First-principles data

[GGA-PBE] CdZnO2 (P3m1), manganese-for-zinc substitution (Mn_Zn) (site 2 of 3), 1/9 substitution (remark: doubtful: the moment doesn't fit the electron count, so bands are partly filled on this k-mesh): total spin moment m_s of the cell = 4.875 μ_B, highest spin magnetic moment among all atomic sites = 3.736 μ_B
[GGA-PBE] Hf2Ru2AsP (P-6): mean density of states in a window of roughly ±0.4 eV centred on E_F = 0.470 states/eV per atom
[GGA-PBE] CuAl3 (1 1 0) (P4/mmm), 9.8 Å thick layer: WF = 4.45 eV
[GGA-PBE] TaC, (001) film, about 11 Å thick, with Nb for the outermost Ta: nearest-neighbor distance averaged over all atoms = 2.189 angstrom, separation of the outermost nuclei along the surface normal = 9.054 angstrom, substituent–host NN distance in the slab = 2.113 angstrom